Simulation summary

| formula | case | theory | remark | free-surface segregation energy from a substitutional site in bulk Cu (negative if bound) (solute at its most stable site on either fracture surface) [eV] |
|---|---|---|---|---|
| As-doped Cu Σ5 (310)[001] symmetric tilt grain boundary (fcc) | areal solute density 1/0.81 nm⁻² | r2SCAN | not checked against measurements | -1.86 |